DFT results

Crystal, Symmetry, Functional, Density of electronic states at εF [per eV per atom]
calcium scandium ruthenium oxide (CaScRuO₆), "P-31c, no. 163", r2SCAN, 0.27
lanthanum cobalt germanide (La₄CoGe₂), "P2₁/m, no. 11", r2SCAN, 0.45
intermetallic MgAl₂, "P6₃/mmc, no. 194", r2SCAN, 0.37
yttrium zirconium nitride (Y₂Zr₂N₃), "C2/m, no. 12", r2SCAN, 0.33
BCaNRh, "P4/nmm, no. 129", r2SCAN, 0.24
TiCu2P2, P63/mmc, r2SCAN, 0.38
intermetallic SrNiPtGa₂, "P4/nmm, no. 129", r2SCAN, 0.50
radium rhodium oxide (RaRh₄O₈), "R-3m, no. 166", r2SCAN, 0.49
intermetallic Ni₅Zn₂, "Cccm, no. 66", r2SCAN, 0.88
AlFe₂Hf₂Ir₂Zn, "P-4m2, no. 115", r2SCAN, 0.25
intermetallic Mg₈AgIn₂, "P4/mmm, no. 123", r2SCAN, 0.33
intermetallic Ba₂Ir₄In₁₃, "Cmc2₁, no. 36", r2SCAN, 0.29
niobium gallium silicide (Nb₄GaSi), "P4/mcc, no. 124", r2SCAN, 0.65
palladium copper antimonide (Pd₉CuSb₂), "P4/mmm, no. 123", r2SCAN, 0.59
SrCr5S8, Cm, r2SCAN, 0.27
Ba₂NNi₂Sb₂, "C2/m, no. 12", r2SCAN, 0.54
lutetium rhodium carbide (LuRh₃C), "Pm-3m, no. 221", r2SCAN, 0.079
lanthanum platinum copper germanide (LaPtCuGe₂), "P4/nmm, no. 129", r2SCAN, 0.36
Ti2Co2Sn, Cmmm, r2SCAN, 0.60
calcium bismuth nitride (Ca₇Bi₃N₂), "I4/mmm, no. 139", r2SCAN+rVV10, 0.27
magnesium platinum germanide (Mg₂Pt₉Ge), "P4/mmm, no. 123", r2SCAN, 0.73
intermetallic ThBeSn, "P6₃/mmc, no. 194", r2SCAN, 0.19
intermetallic Zr₁₂AuIn₃, "P4/mmm, no. 123", r2SCAN, 0.90
La4Zn2O, I4/mmm, r2SCAN, 0.41
CeCuGa3, I4mm, r2SCAN, 0.42
Y2Ni4SbAs3, P-4m2, r2SCAN, 0.49
Sr2PtZn3Ga4, P-4m2, r2SCAN, 0.41
Ag7Zn2Ga3, P2/m, r2SCAN, 0.27
bismuth rhodium telluride (BiRh₃Te₅), "P2/m, no. 10", r2SCAN, 0.55
lanthanum copper silicide (LaCuSi), "Immm, no. 71", r2SCAN, 0.32
strontium titanium tantalum oxide (Sr₄Ti₃TaO₁₂), "Im-3m, no. 229", r2SCAN+U, 0.15
intermetallic Sc₂Mg₃Zr, "P4/mmm, no. 123", r2SCAN, 0.76